| Crystal | Case | Functional | Remark | Vacuum level shift relative to the unmodified surface, referenced to the electrostatic potential deep in the slab [eV] |
|---|---|---|---|---|
| SiO2(0001) (α-quartz, initially bare, Si-O-Si terminated) after O → 2 F substitution at 4.9 sites/nm² | 1.44 nm^2 surface supercell | r²SCAN+rVV10 | a rebuilt layer, which a real surface needn't reach | 0.56 |